Simulation summary

| formula | system | theory | remark | removal energy at the easiest site found, with any ligands taken from the surface [eV] |
|---|---|---|---|---|
| I-exchanged Si(100)-(2×1):H (one H per dimer atom) with 3.4 H per nm² converted to I | removal of one surface atom as SiI4(g), surface unit cell of 1.18 nm² | RPBE//r2SCAN+rVV10 | not checked against measurements; an upper bound | 5.94 |
| Si0.5Ge0.5(100)-(2×1), with one H on each dimer atom, after replacing 6.5 H per nm² by Br | removal of one surface atom as SiBr4(g), 1.23 nm² cell | rev-vdW-DF2//r2SCAN+rVV10 | not checked against measurements; an upper bound; one random arrangement of the alloy | 3.31 |
| O-covered Cu(110) at a coverage of 2.8 O atoms/nm², starting from the clean surface | removal of one surface atom as CuO(g), surface unit cell of 0.72 nm² | r2SCAN+rVV10 | not checked against measurements; a rebuilt layer, which a real surface needn't reach; an upper bound | 6.44 |